First-principles data

HSE run on (NO)(PF6) (P1, no. 1) finished: theoretical band gap = 4.84 eV